Calculated properties

When substitutional chlorine on the oxygen site (Cl_O) in Mg3Nb2O8 (Cmce) (8f (0, 0.0, 0.24)) is calculated with r²SCAN with HSE06 band edges (remark: further charges may be stable), the (0/+) donor level below the conduction band is 1.23 eV.
We ran hybrid DFT (HSE06) on the yttrium–yttrium complex (Y_Sn–Y_Sn) in alpha-stannous oxide and found that its (0/2+) transition level below the conduction band is 0.27 eV.
We ran r²SCAN with HSE06 band edges on a vanadium-on-calcium antisite in calcium metavanadate (C2/m) and found that its (−/0) acceptor level below the conduction band is 0.67 eV.
We ran hybrid DFT (HSE06) on a germanium interstitial (Ge_i) in Sr5Ge2N6 (C2/c) and found that its (−/0) acceptor level below the conduction band is 0.50 eV.
When substitutional cerium on the barium site (Ce_Ba) in BaSiN2 (Cmce) is calculated with r²SCAN with HSE06 band edges, the (−/0) acceptor level below the conduction band is 0.35 eV.
When F on Se's site in WMoSe4 (Cmm2) (site 4e at 0 0.12 0.33) is calculated with r²SCAN+rVV10 with HSE06 band edges, the (−/0) acceptor level below the conduction band is 0.20 eV.
We ran r²SCAN with HSE06 band edges on substitutional chlorine on the oxygen site (Cl_O) in Ba2ScO3F (I4mm) (Wyck. 2a, frac. coords. 0 0 0.48) (remark: further charges may be stable) and found that its (0/+) donor level below the conduction band is 0.29 eV.
We ran r²SCAN with HSE06 band edges on substitutional europium on the lead site (Eu_Pb) in Pb2B2O5 (P1) (Wyck. 1a, frac. coords. 0.66 0.47 0.66) and found that its (−/0) acceptor level below the conduction band is 0.09 eV.
We ran DD-RSH-CAM on substitutional zirconium on the lanthanum site (Zr_La) in double perovskite lanthanum magnesium titanate (remark: further charges may be stable) and found that its (0/+) donor level below the conduction band is 1.73 eV.
We ran r²SCAN with HSE06 band edges on substitutional silicon on the hafnium site (Si_Hf) in monoclinic hafnium dioxide (P21/c) (remark: further charges may be stable) and found that its (2−/−) double acceptor level below the conduction band is 0.69 eV.
We ran r²SCAN with HSE06 band edges on Cl on O's site in BaTiO3 (Amm2) (site 4e at 0.5 0.24 0.27) (remark: further charges may be stable; By its imaginary polar vibration the perfect crystal would distort at 0 K, and these numbers are for the undistorted form) and found that its (0/+) donor level below the conduction band is 0.27 eV.
We ran r²SCAN with HSE06 band edges on substitutional promethium on the gallium site (Pm_Ga) in GaAlF6 (R-3) (remark: further charges may be stable; 4f levels left out) and found that its (2−/0) transition level below the conduction band is 0.06 eV.
We ran r²SCAN with HSE06 band edges on Sn on Mg's site in MgSn2O3 (Pnma) and found that its (2−/0) transition level below the conduction band is 0.01 eV.
We ran r²SCAN with HSE06 band edges on interstitial Ti in La2Ti2O7 (P21) (remark: further charges may be stable) and found that its (2+/3+) triple donor level below the conduction band is 0.43 eV.
When substitutional lanthanum on the barium site (La_Ba) in Ba4Nb2O9 (P63/m) (2b (0, 0, 0)) is calculated with r²SCAN with HSE06 band edges, the (0/+) donor level below the conduction band is 0.77 eV.
We ran r²SCAN with HSE06 band edges on substitutional sulfur on the nitrogen site (S_N) in Sr2NbN3 (C2/c) (8f (0.17, 0.34, 0.37)) and found that its (0/+) donor level below the conduction band is 0.89 eV and its (−/0) acceptor level below the conduction band is 0.46 eV.